DFT results

CaYO4 [No. 8], (010)-oriented surface, film 3.7 angstroms in thickness
functional: SOGGA
work function Φ: 4.74 eV

RuFeSi [No. 63]
functional: PET-OMat-S (machine-learned potential)
compression modulus: 181 GPa

RbY2TlS4 [No. 187], (11-20)-oriented surface, film 6.0 angstroms in thickness
functional: HSE06 hybrid DFT
surface energy per unit area: 0.66 J/m²

Cs2AgIrCl6 [Fm-3m], (110) surface, 10.7 Å film
functional: sX-LDA
electron affinity (EA): 5.29 eV

CuPbF6 [P-1], neutral Pb-on-Cu antisite, 32-atom cell
functional: r²SCAN0
remark: doubtful
computed largest gap near EF: 3.323 eV

Co2FeGe [No. 221]
functional: PET-OMat-S (machine-learned potential)
mean atomic volume: 11.9 Å3/atom

kyanite (Al2SiO5) [No. 2], Sn substituting for Si (Sn(Si)) (site 2 of 2), on 1 of 4 sublattice sites
functional: HSE06 hybrid DFT
computed largest gap near EF: 6.030 eV
computed energy gap between occupied and unoccupied states: 6.030 eV
measured: undoped Al2SiO5 (kyanite, P-1): band gap 9.4 eV (300 K, normal-incidence specular reflectance)

CaZn2AlSi [No. 119], (100)-oriented surface, film 4.0 angstroms in thickness
functional: HSE06 hybrid DFT
remark: doubtful
average DOS within approximately ±0.2 eV of the Fermi level: 0.520 states/eV per atom

Sc2Ti2Ni7Pd5 [No. 121]
functional: DFT-LDA
remark: doubtful: it includes the strain energy of another functional's geometry
excess enthalpy over a mechanical mixture of P4/mmm ScTiPd6 and P4/mmm ScTiNi6: 54.19 meV per atom

Li4CuNCl2 [Immm], (100) surface, 9.0 Å film
functional: MS0
remark: doubtful: it includes the strain energy of another functional's geometry
surface energy per unit area: 0.90 J/m²

Zr3Zn4In2 [C2/m], (010) surface, 8.8 Å film
functional: r2SCAN meta-GGA
surface energy per unit area: 1.52 J/m²

Y2Zn2In [No. 127]
functional: HSE03
average DOS within approximately ±0.4 eV of the Fermi level: 0.606 states/eV per atom

ScHfRhZn [No. 216], neutral Rh vacancy defect (Vac(Rh)), 32-atom supercell
functional: r²SCAN-L
average DOS within approximately ±0.4 eV of the Fermi level: 0.730 states/eV per atom

ZrTiAg, (100)-oriented slab, roughly 9 angstroms thick
functional: PBEsol+DMFT
maximum dynamically screened moment of a d shell in the paramagnetic state: 0.823 Bohr magnetons
largest instantaneous d-electron local moment: 1.840 Bohr magnetons
mass enhancement m*/m: 1.306

CaLaPd4Ge2 [No. 187]
functional: DFT (PBEsol)
average DOS within approximately ±0.4 eV of the Fermi level: 0.570 states/eV per atom

ordered Ni5AlSe0.5S1.5 [No. 38]
functional: rev-vdW-DF2
mean atomic volume: 13.8 Å3/atom